First-principles data

According to LDA (VWN), Zr3Ti2NbN6 in #156 has a mean density of states in a window of roughly ±0.4 eV centred on EF of 0.395 states/eV per atom.

According to r2SCAN, Zr6Zn4InSn in I4/mmm has a mean density of states in a window of roughly ±0.4 eV centred on EF of 0.722 states/eV per atom, a highest Gamma-point phonon wavenumber of the calculated cell of 235.9 cm-1 and a Zr3Zn2In–Zr3Zn2Sn mixing energy (P4/mmm endmembers as reference) of -10.65 meV/atom.

According to r2SCAN, YAg2GaSi in Cmcm has a mean density of states in a window of roughly ±0.4 eV centred on EF of 0.317 states/eV per atom and a highest Gamma-point phonon wavenumber of the calculated cell of 379.2 cm-1.

At the HSE06 level, Y3Ni2O6 in #139 shows a mean density of states in a window of roughly ±0.4 eV centred on EF of 0.148 states/eV per atom.

According to HSE06, YZrSb in #139 has a mean density of states in a window of roughly ±0.4 eV centred on EF of 0.781 states/eV per atom.

At the LDA level, Ga6N2P3As in #156 (+3% biaxial strain in the (0001) plane, other dimensions held) shows a mean density of states in a window of roughly ±0.4 eV centred on EF of 0.066 states/eV per atom, a strain energy Es of 21.26 meV/atom and a mean in-plane stress (negative in compression) of 6.197 GPa.

At the SG4 level, Y6BiO12 in R-3 shows a mean density of states in a window of roughly ±0.4 eV centred on EF of 0.581 states/eV per atom.

At the LDA (VWN) level, Zr3Cu2AuGa3Sn3 in #2 shows a mean density of states in a window of roughly ±0.4 eV centred on EF of 0.388 states/eV per atom.

At the TM level, MgMn2O3 in #71 (on the lattice of MgCu2O3) shows a mean density of states in a window of roughly ±0.4 eV centred on EF of 0.276 states/eV per atom, a near-EF spin polarization of -0.88 % and a largest single-site spin moment (m_max) of 4.232 μ_B.

According to HSE06, Mo2WRh5 in Amm2 has a mean density of states in a window of roughly ±0.4 eV centred on EF of 0.542 states/eV per atom, a highest Gamma-point phonon wavenumber of the calculated cell of 256.0 cm-1 and a Mo3Rh5–W3Rh5 mixing energy (Amm2 endmembers as reference) of -9.220 meV/atom.

According to PBEsol, MgZrNi2 in #71 has a mean density of states in a window of roughly ±0.4 eV centred on EF of 0.744 states/eV per atom.

According to rVV10, ZnGaN2 in #115 has a mean density of states in a window of roughly ±0.4 eV centred on EF of 0.514 states/eV per atom.